DFT results

## bare (110) face of Cu, recoil ejection of Cu from the surface, impulse to the outermost Cu atom at 50° from the outward normal along a random open azimuth, 7 Cu–Cu bonds to the surface, 0.72 nm² surface cell at 0 K
r²SCAN molecular dynamics results
remark: not checked against measurements
estimated residual outward kinetic energy of Cu after escape, for a recoil energy of 11.49 eV: 0.25 eV
estimated residual outward kinetic energy of Cu after escape, for a recoil energy of 12.12 eV: 0.48 eV